MoN5Ta2W2 [No. 156], uniaxial [0001] strain of +0.8% by DFT (PBEsol) => mean atomic volume 10 Å³ per atom
LaRu3Ta2 [No. 123] by HSE06 hybrid DFT => formation energy from the elements -0.5 eV per atom
Al3InP2Sb2 [No. 115] by AM05 => computed direct band gap 1.032 eV
MgZn2Se3 [P-4m2] by DFT (PBEsol) => hole eff. mass (directional harmonic avg.) 0.354 mₑ, isotropic shear modulus μ (Hill approximation) 22.56 GPa, Young's modulus (Voigt–Reuss–Hill average) 59.98 GPa, single-crystal elastic constant C11 96.86 GPa, single-crystal elastic constant C12 28.87 GPa
ordered Cd0.6Zn0.4Te [No. 160], uniaxial [11-20] strain of -1.5% by PET-OMat-S (machine-learned potential) => mean atomic volume 33 Å³ per atom
Fr2RbH3 [I4/mmm] by DFT (PBEsol) => formation energy from the elements -0.1 eV per atom
1:2 ordered perovskite Ba3CaO9Ta2 by MACE-MPA-0+D3(BJ) (machine-learned potential) => mean atomic volume 15 Å³ per atom
Co2InTa [No. 225] by DFT (PBEsol) => net magnetization 0.5 Bohr magnetons per atom
Hg4Zn2S3Se3 [P3m1] by DFT-LDA => lowest zone-center optical phonon frequency (negative if imaginary) 17.40 cm^-1
InMo2O8Tl [No. 164] by HSE06+BSE => binding energy of the lowest Q = 0 exciton 2.176 eV, energy of the lowest optically active exciton 4.122 eV, 589 nm refractive index with excitonic contributions included 1.933
CdGeK2Se4 [No. 121] by r2SCAN meta-GGA => CBM effective mass 0.49 mₑ
GaN, uniaxially strained by +2.4% along [1-100], zero transverse strain by HSE06 hybrid DFT => computed direct band gap 2.974 eV [observed: unstrained GaN (P63mc): band gap = 3.5 eV (bulk)]